With transition-state theory on r2SCAN+rVV10, we obtain for Mo(CO)6 adsorbed on a full inhibitor layer of 1,2,4-triazole (bound by triazole + OH* → C2H2N3* + H2O; 2.7 per nm²), less one molecule per cell, on a-Al2O3 slab with 7.2 surface OH per nm² (1.11 nm² cell) (remark: not checked against measurements; one patch of a glass that a learned potential made; the slab has a lower form; with estimated vibrations) a Arrhenius activation energy of molecular desorption (250 °C) of 0.54 eV, a log10 of the prefactor of molecular desorption in s⁻¹ (250 °C) of 16.4, a log10 of the rate constant of molecular desorption in s⁻¹ (150 °C) of 9.9, a log10 of the rate constant of molecular desorption in s⁻¹ (250 °C) of 11.2 and a log10 of the rate constant of molecular desorption in s⁻¹ (350 °C) of 12.0.

Calculations on (cyclopentadienyl)tris(dimethylamido)hafnium adsorbed on a full inhibitor layer of acetic acid (bound by AcOH + OH* → C2H3O2* + H2O; 6.7 per nm²) on a-HfO2 slab with 6.7 surface OH per nm² (1.19 nm² cell) with transition-state theory on rev-vdW-DF2//r2SCAN+rVV10 (remark: not checked against measurements; one patch of a glass that a learned potential made; with estimated vibrations) yield a Arrhenius activation energy of molecular desorption (250 °C) of 0.69 eV, a log10 of the rate constant of molecular desorption in s⁻¹ (150 °C) of 10.9 and a log10 of the rate constant of molecular desorption in s⁻¹ (250 °C) of 12.5.

With transition-state theory on r2SCAN+rVV10, we obtain for WF6 adsorbed on a full inhibitor layer of acetylacetone (enol) (bound by Hacac + NH2* → C5H7O2* + NH3; 3.4 per nm²), less one molecule per cell, on amorphous Si3N4 with 4.3 NH2 and 4.3 NH per nm² (1.16 nm² cell) (remark: not checked against measurements; one patch of a glass that a learned potential made; the slab has a lower form; with estimated vibrations) a Arrhenius activation energy of molecular desorption (400 °C) of 0.33 eV, a log10 of the prefactor of molecular desorption in s⁻¹ (400 °C) of 15.5, a log10 of the rate constant of molecular desorption in s⁻¹ (250 °C) of 12.3 and a log10 of the rate constant of molecular desorption in s⁻¹ (400 °C) of 13.0.

Calculations on FC6H4NH2 adsorbed on methylated a-SiO2 representing SiOCH, with surface densities of 2.8 nm⁻² for Si-CH3 and 1.4 nm⁻² for OH (1.45 nm² cell) with transition-state theory on ωB97M-V//r2SCAN+rVV10 (remark: not checked against measurements; one patch of a glass that a learned potential made; the slab may have a lower form) yield a Arrhenius activation energy of molecular desorption (250 °C) of 0.88 eV, a log10 of the rate constant of molecular desorption in s⁻¹ (150 °C) of 7.2, a log10 of the rate constant of molecular desorption in s⁻¹ (250 °C) of 9.3, a log10 of the rate constant of molecular desorption in s⁻¹ (350 °C) of 10.6 and a log10 of the rate constant of molecular desorption in s⁻¹ (450 °C) of 11.6.

Calculations on MoF6 adsorbed on clean Mo(110) (1.12 nm² cell) with transition-state theory on optB88-vdW//r2SCAN+rVV10 (remark: not checked against measurements) yield a Arrhenius activation energy of molecular desorption (250 °C) of 2.71 eV, a log10 of the rate constant of molecular desorption in s⁻¹ (150 °C) of -16.3, a log10 of the rate constant of molecular desorption in s⁻¹ (250 °C) of -10.0, a log10 of the rate constant of molecular desorption in s⁻¹ (350 °C) of -5.9 and a log10 of the rate constant of molecular desorption in s⁻¹ (450 °C) of -2.9.

With transition-state theory on HSE06-D3(BJ)//r2SCAN+rVV10, we obtain for H2O adsorbed on a full inhibitor layer of trimethoxy(propyl)silane (bound by Si(nPr)(OMe)3 + H* → SiC5H13O2* + CH4O; 1.6 per nm²) on amorphous Ta2O5 with 4.7 OH per nm² (1.27 nm² cell) (remark: r2SCAN+rVV10 missed its lab check on layers' densities and losses; one patch of a glass that a learned potential made; the slab has a lower form) a Arrhenius activation energy of molecular desorption (250 °C) of 0.41 eV, a log10 of the rate constant of molecular desorption in s⁻¹ (150 °C) of 10.5, a log10 of the rate constant of molecular desorption in s⁻¹ (250 °C) of 11.5, a log10 of the rate constant of molecular desorption in s⁻¹ (350 °C) of 12.1 and a log10 of the rate constant of molecular desorption in s⁻¹ (450 °C) of 12.6.

With transition-state theory on optB88-vdW//r2SCAN+rVV10, we obtain for tetrakis(dimethylamido)titanium adsorbed on a full inhibitor layer of acetylacetone (enol) (bound by Hacac → C5H7O2* + ½ H2; 2.5 per nm²), less one molecule per cell, on clean Ru(0001) (1.57 nm² cell) (remark: not checked against measurements; with estimated vibrations) a Arrhenius activation energy of molecular desorption (250 °C) of 0.95 eV, a log10 of the rate constant of molecular desorption in s⁻¹ (150 °C) of 7.4, a log10 of the rate constant of molecular desorption in s⁻¹ (250 °C) of 9.6 and a log10 of the rate constant of molecular desorption in s⁻¹ (350 °C) of 11.1.

Calculations on dichlorobis(cyclopentadienyl)hafnium adsorbed on a full inhibitor layer of aniline (bound by aniline → C6H6N* + ½ H2; 2.0 per nm²), less one molecule per cell, on clean W(110) (1.48 nm² cell) with transition-state theory on r2SCAN+rVV10 (remark: not checked against measurements; with estimated vibrations) yield a Arrhenius activation energy of molecular desorption (250 °C) of 1.76 eV, a log10 of the prefactor of molecular desorption in s⁻¹ (250 °C) of 18.8, a log10 of the rate constant of molecular desorption in s⁻¹ (150 °C) of -2.2, a log10 of the rate constant of molecular desorption in s⁻¹ (250 °C) of 1.8 and a log10 of the rate constant of molecular desorption in s⁻¹ (350 °C) of 4.5.

Calculations on RuO4 adsorbed on a full inhibitor layer of benzenethiol (bound by PhSH → C6H5S* + ½ H2; 5.4 per nm²) on clean Cu(111) (1.48 nm² cell) with transition-state theory on rev-vdW-DF2//r2SCAN+rVV10 (remark: not checked against measurements; the adsorbed precursor is ionized, so this holds only at about one per cell; with estimated vibrations) yield a Arrhenius activation energy of molecular desorption (250 °C) of 0.69 eV, a log10 of the rate constant of molecular desorption in s⁻¹ (150 °C) of 7.1, a log10 of the rate constant of molecular desorption in s⁻¹ (250 °C) of 8.7 and a log10 of the rate constant of molecular desorption in s⁻¹ (350 °C) of 9.8.

With transition-state theory on optB88-vdW//r2SCAN+rVV10, we obtain for H2 adsorbed on Cu2O(100) with 5.6 bridging OH per nm² (a model of copper's native oxide) (1.43 nm² cell) (remark: not checked against measurements) a Arrhenius activation energy of molecular desorption (250 °C) of 0.00 eV, a log10 of the rate constant of molecular desorption in s⁻¹ (150 °C) of 12.2, a log10 of the rate constant of molecular desorption in s⁻¹ (250 °C) of 12.2, a log10 of the rate constant of molecular desorption in s⁻¹ (350 °C) of 12.2 and a log10 of the rate constant of molecular desorption in s⁻¹ (450 °C) of 12.2.

With transition-state theory on optB88-vdW//r2SCAN+rVV10, we obtain for H2O adsorbed on a full inhibitor layer of butanethiol (bound by BuSH → C4H9S* + ½ H2; 5.6 per nm²) on clean (100)-oriented TiN surface (1.78 nm² cell) (remark: r2SCAN+rVV10 missed its lab check on layers' densities and losses; includes a rearrangement of the surface) a Arrhenius activation energy of molecular desorption (250 °C) of 0.57 eV, a log10 of the rate constant of molecular desorption in s⁻¹ (150 °C) of 10.3, a log10 of the rate constant of molecular desorption in s⁻¹ (250 °C) of 11.6, a log10 of the rate constant of molecular desorption in s⁻¹ (350 °C) of 12.5 and a log10 of the rate constant of molecular desorption in s⁻¹ (450 °C) of 13.1.

With transition-state theory on r2SCAN+rVV10, we obtain for tricarbonyl(trimethylenemethane)ruthenium adsorbed on a full inhibitor layer of acetic acid (bound by AcOH + OH* → C2H3O2* + H2O; 4.5 per nm²) on hydroxylated monoclinic ZrO2(-111), with 4.5 bridging OH per nm² (1.33 nm² cell) (remark: not checked against measurements; with estimated vibrations) a Arrhenius activation energy of molecular desorption (250 °C) of 0.71 eV, a log10 of the prefactor of molecular desorption in s⁻¹ (250 °C) of 17.8, a log10 of the rate constant of molecular desorption in s⁻¹ (150 °C) of 9.3, a log10 of the rate constant of molecular desorption in s⁻¹ (250 °C) of 11.0 and a log10 of the rate constant of molecular desorption in s⁻¹ (350 °C) of 12.0.

With transition-state theory on rev-vdW-DF2//r2SCAN+rVV10, we obtain for MoCl5 adsorbed on a full inhibitor layer of butylphosphonic acid (bound by BuPO3H2 + OH* → PC4H10O3* + H2O; 1.4 per nm²), less one molecule per cell, on amorphous WO3 slab with a surface OH density of 4.1 per nm², modeling the native oxide on tungsten (1.46 nm² cell) (remark: not checked against measurements; one patch of a glass that a learned potential made; with estimated vibrations) a Arrhenius activation energy of molecular desorption (400 °C) of 0.79 eV, a log10 of the rate constant of molecular desorption in s⁻¹ (250 °C) of 10.3, a log10 of the rate constant of molecular desorption in s⁻¹ (400 °C) of 12.0 and a log10 of the rate constant of molecular desorption in s⁻¹ (550 °C) of 13.1.

Calculations on MoCl5 adsorbed on a full inhibitor layer of ethanol (bound by EtOH + OH* → C2H5O* + H2O; 4.1 per nm²), less one molecule per cell, on a-TiO2 slab with 4.1 surface OH per nm² (1.46 nm² cell) with transition-state theory on r2SCAN+rVV10 (remark: not checked against measurements; one patch of a glass that a learned potential made; with estimated vibrations) yield a Arrhenius activation energy of molecular desorption (400 °C) of 1.44 eV, a log10 of the prefactor of molecular desorption in s⁻¹ (400 °C) of 18.6, a log10 of the rate constant of molecular desorption in s⁻¹ (250 °C) of 4.7, a log10 of the rate constant of molecular desorption in s⁻¹ (400 °C) of 7.8 and a log10 of the rate constant of molecular desorption in s⁻¹ (550 °C) of 9.7.